Computed values

- calcium copper indium silicide Ca$_3$CuIn$_3$Si$_2$ in P31m, neutral Si antisite on the In site, 27-site supercell, all Δμ = 0 relative to the elemental phases: DFT (r2SCAN) formation enthalpy 0.73 eV
- Bi$_2$Sb$_4$S$_2$Te$_7$ in P3m1, neutral Bi vacancy defect (next to 6 Te), 45-site supercell, all Δμ = 0 relative to the elemental phases: r2SCAN+rVV10+SOC (remark: doubtful: it includes the strain energy of another functional's geometry) formation enthalpy 1.70 eV
- intermetallic WMo$_7$ in P4/mmm, neutral Mo antisite on the W site, in the tungsten-rich limit, using a cell of 32 atoms: DFT-PBEsol formation enthalpy 0.02 eV
- SrMg6Ga2 in P4/mmm, neutral Sr vacancy, 36-atom cell, from the pure elements: DFT (r2SCAN) formation enthalpy 3.31 eV
- bismuth sulfide Bi$_5$S$_8$ in F$\bar{4}$3m, neutral Bi self-interstitial, in the bismuth-rich limit, using a cell of 26 atoms: DFT (LDA) (remark: doubtful: it includes the strain energy of another functional's geometry) formation enthalpy -1.96 eV
- intermetallic Sr$_2$Au$_2$Al in C2/m, neutral Sr vacancy defect (8-fold site), 30-site supercell, all Δμ = 0 relative to the elemental phases: DFT (r2SCAN) formation enthalpy 1.72 eV
- La$_2$AsTe in R$\bar{3}$m, neutral H interstitial defect, 28-site supercell, all Δμ = 0 relative to the elemental phases: optB86b-vdW (remark: doubtful: it includes the strain energy of another functional's geometry) formation enthalpy -0.16 eV
- BeSrAsH in P4/nmm, neutral Sr vacancy defect, 32-site supercell, all Δμ = 0 relative to the elemental phases: DFT (LDA) (remark: doubtful: it includes the strain energy of another functional's geometry) formation enthalpy 5.36 eV
- gallium aluminum antimonide GaAl$_3$Sb$_4$ in Pm, neutral Al vacancy defect (site 1 of 3), 32-site supercell, all Δμ = 0 relative to the elemental phases: DFT-PBEsol formation enthalpy 2.34 eV
- cadmium mercury telluride CdHgTe$_2$ in P3$_1$21, neutral Te vacancy defect, 36-site supercell, all Δμ = 0 relative to the elemental phases: rev-vdW-DF2 (remark: doubtful: it includes the strain energy of another functional's geometry) formation enthalpy 1.27 eV
- intermetallic Hf$_3$Fe$_2$In in P4/mmm, neutral Hf antisite on the Fe site, 24-site supercell, all Δμ = 0 relative to the elemental phases: DFT (LDA) (remark: doubtful: it includes the strain energy of another functional's geometry) formation enthalpy 2.32 eV
- Zr7C3N4 in Cm, neutral C vacancy (site 2 of 3), 42-atom cell, from the pure elements: DFT (r2SCAN) formation enthalpy 2.10 eV
- SrAu2ZnSn in I-4m2, neutral Zn vacancy, 25-atom cell, from the pure elements: PET-MAD-S 1.6 (machine-learned potential) formation enthalpy 0.52 eV
- intermetallic Cu$_4$Zn$_8$Sn in C2/m, neutral Zn vacancy defect (14-fold site), 26-site supercell, all Δμ = 0 relative to the elemental phases: DFT-PBEsol formation enthalpy 0.61 eV
- CuNa$_5$O$_2$Te in P4/mmm, neutral Cu self-interstitial, 36-site supercell, all Δμ = 0 relative to the elemental phases: PET-OMat-S (machine-learned potential) formation enthalpy 1.84 eV
- InNaGe$_2$O$_6$ in C2/c, neutral O vacancy defect (2-fold site), 40-site supercell, all Δμ = 0 relative to the elemental phases: DFT-PBEsol formation enthalpy 3.51 eV